Simulation summary

crystal & space group & case & theory & remark & formation energy [eV] \\
\hline
tetragonal PbTiO3 & P4mm & neutral Ti interstitial, 30-atom cell, from the pure elements & r2SCAN & doubtful: it includes the strain energy of another functional's geometry & 0.62 \\
orthorhombic PdSSe & Pca2$_{1}$, orthorhombic & V$_\text{S}$ (q = 0), 24-site supercell, all Δμ = 0 relative to the elemental phases & LDA & doubtful: it includes the strain energy of another functional's geometry & 2.45 \\
tetragonal LiSb & P4/mmm, tetragonal & Sb$_\text{Li}$ (q = 0), 32-atom host supercell, Li-rich regime & r2SCAN & doubtful & 3.13 \\
trigonal MgS$_{2}$Se$_{2}$Zn$_{3}$ & P3m1, trigonal & V$_\text{S}$ (q = 0) (next to 3 Mg and 1 Zn), 32-site supercell, all Δμ = 0 relative to the elemental phases & r2SCAN & - & 4.39 \\
trigonal CdMgO$_{6}$Zn$_{4}$ & P3m1, trigonal & V$_\text{Zn}$ (q = 0) (site 3 of 4), 36-site supercell, all Δμ = 0 relative to the elemental phases & PBEsol & doubtful: it includes the strain energy of another functional's geometry & 5.46 \\
rhombohedral Al$_{4}$CuRu & R-3m, rhombohedral & V$_\text{Al}$ (q = 0) (10-fold site), 24-site supercell, all Δμ = 0 relative to the elemental phases & PBEsol & - & 2.65 \\
trigonal BaCdH$_{2}$Sn & P3m1, trigonal & V$_\text{Sn}$ (q = 0), 40-site supercell, all Δμ = 0 relative to the elemental phases & r2SCAN & - & 2.25 \\
trigonal AgGeSc & P31m, trigonal & Ag$_\text{Ge}$ (q = 0) (next to 3 Ag and 6 Sc), 27-site supercell, all Δμ = 0 relative to the elemental phases & PET-OMAD-S (machine-learned potential) & - & 1.98 \\